First-principles data

At the r2SCAN meta-GGA level, an O atom (bonded to 2 In and 2 Ga at 1.88 to 2.44 Å) in amorphous In-Ga mixed oxide with a molar In-to-Ga ratio of 3:1 (defect-free, melt-quenched sample 1) (remark: such values missed their lab check; a learned potential made the glass) shows a NQCC C_Q for ¹⁷O of -2.28 MHz and an asymmetry parameter η of the electric field gradient tensor of 0.79.
According to r2SCAN + Boltzmann transport with a constant relaxation time, EuGe2-type CaSi2 (P-3m1) (r2SCAN-optimized geometry) (remark: this method missed its lab check on Hall coefficients for a constant mean free path; the mean Hall coefficient's sign depends on the scattering that is assumed) has an ordinary RH (B ∥ a, B → 0, 295 K) of 0.063 ×10⁻¹⁰ m³/C, a low-field ordinary Hall coefficient RH at 295 K for B ∥ c of -9.89 ×10⁻¹⁰ m³/C and a 295 K ordinary Hall coeff. (low field, avg. over directions, − for electrons, + for holes) of -3.25 ×10⁻¹⁰ m³/C.
At the ωB97M-V/SMD//B3LYP-D4 level, the second intermediate in the aqueous cleavage of the Si-O bond of Si(OH)3-OH by HF (2 further explicit waters, etchant at 1 mol/L, associative path; at this point: adduct) shows a WBI of the Si–O bond to the leaving group of 0.38, an IAO partial charge of the central Si of 1.94 e, a q_IAO(leaving O) of -0.71 e and a Wiberg bond index (WBI) for the new Si-F bond of 0.52.
At the r2SCAN+rVV10 level, an Mo(100) substrate with a pseudomorphic Zn coating (remark: this method missed its lab check on wetting; the slab's magnetism may be an artefact) shows a ΔEf (ML 1) per atom vs. unstrained bulk metal, negative for wetting of -1.23 eV, a layer-resolved formation energy per atom, ML 2, relative to unstrained bulk metal of 0.08 eV, a layer-resolved formation energy per atom, ML 3, relative to unstrained bulk metal of 0.12 eV, a surface energy change Δγ at 1 ML, with the film metal referenced to its bulk of -1.99 J m⁻², an Eb(1 ML) = (E_slab + N E_atom − EML/slab)/N of 2.91 eV and an energy cost per atom of placing the first monolayer in the second layer, with the substrate's top layer above it of 2.03 eV.
According to DFT-LDA, monoclinic (P21/c) Hf0.5Zr0.5O2 with Ca on 6.25% of the cation sites and compensating vacancies on 3.12% of the O sites (clamped to the polar phase's (001) plane at +2% biaxial strain, in its own lowest orientation, one quasi-random Hf15Zr15Ca2O62 cell) (remark: not checked against measurements) has a mean strain-clamped static permittivity, electronic plus ionic of 17.8, a low-frequency clamped dielectric constant normal to the film, long and twofold axes in-plane of 19.9, a one third of the trace of the optical dielectric tensor of 4.97, a lowest principal static κ at fixed strain of 15.1, a middle eigenvalue of the static dielectric tensor at fixed strain of 18.2 and a highest principal static k value at fixed strain of 19.9.
At the RPBE//r2SCAN+rVV10 level, the reaction SiH2Cl* → SiHCl* + H* (decomposition of an adsorbed fragment; the group's H moves to a surface Si atom that is three or more bonds from its site, and its Si atom bonds to a surface Si atom that is two bonds from its site) at the two atoms of one dimer (Si-SiH2Cl and Si-Cl) on otherwise adsorbate-free Si(001)-2×1 at +3.0% in-plane strain (surface cell area 2.51 nm²) (remark: r2SCAN+rVV10 missed its lab check on barriers; a bare dimer is flat rather than buckled in some state; a lower path may exist; on this stretched face a flat dimer may be lower) shows an E_act of 1.38 eV and a reverse activation energy of 2.14 eV.
According to LAK on r2SCAN geometries, a Zn atom (bonded to 3 O at 1.85 to 1.89 Å) in amorphous InGaZnO4 of low density (4.75 g/cm³) (defect-free, quenched sample 1) (remark: such values missed their lab check; a learned potential made the glass) has a C_Q(⁶⁷Zn) of 59.9 MHz.
According to DFT-LDA, polar orthorhombic (Pca21) ZrO2 with Ge on 6.25% of the cation sites (-3% biaxial strain relative to the polar phase's (001) plane, lowest-energy orientation for this phase, one Zr30Ge2O64 SQS cell) (remark: not checked against measurements) has a shortest cell edge in the pseudocubic setting of 4.848 Å, a second-longest pseudocubic lattice parameter of 5.071 Å and a long-axis lattice parameter of the pseudocubic cell of 5.277 Å.
According to HSE06 on r2SCAN+rVV10 geometries, cadmium-doped o-HfO2 (Pbcn), dopant content 6.25% of cation sites, compensating oxygen-vacancy content 3.12% of oxygen sites (cell and ions relaxed to zero stress, single Hf30Cd2O62 SQS cell) (remark: not checked against measurements) has a highest occupied state relative to that of the ferroelectric Pca2_1 phase (anion alignment) of -0.14 eV and a conduction band edge relative to that of the polar Pca21 phase, with levels aligned at the anions of -0.27 eV.
At the CCSD(T)//ωB97X-D3(BJ) level, the gas-phase dissociative ionization e⁻ + ZrCpF → ZrF + Cp⁺ + 2 e⁻ (remark: not checked against measurements; a ground state's spin is unsure) shows a thermodynamic threshold energy at 0 K of 12.99 eV.
At the r2SCAN with HSE06 band edges + a hydrogenic model with r2SCAN's band mass level, Ag_{i} in alpha-Ge (remark: an unsure finite-size correction; a lower state may be missing; spin-orbit coupling matters here, and is left out; too shallow, from the light mass at Γ; less sure for a partly filled d or f shell; this method missed its lab check) shows a (0/+) donor level above the valence band of 0.76 eV and a donor ionization energy (0/+) of 0.00 eV.
According to r2SCAN meta-GGA, a free-standing (001) nanofilm (thickness 0.84 nm) of orthorhombic NiSi (Pnma) (conduction along [010] at 300 K, partitioned by atomic-sphere projection weights, slab of 12 atomic layers cleaved to leave Si 0.59 Å above the underlying Ni plane on each face, ordered array of 5.9 F adatoms per nm² on the upper face) has a relative contribution of atomic layer 6 from the top (nickel) to the ballistic conductance of 12.8 %, a relative contribution of atomic layer 7 from the top (nickel) to the ballistic conductance of 12.5 %, a relative contribution of atomic layer 8 from the top (silicon) to the ballistic conductance of 3.2 %, a relative contribution of atomic layer 9 from the top (silicon) to the ballistic conductance of 2.9 %, a relative contribution of atomic layer 10 from the top (nickel) to the ballistic conductance of 11.4 % and a relative contribution of atomic layer 11 from the top (nickel) to the ballistic conductance of 14.8 %.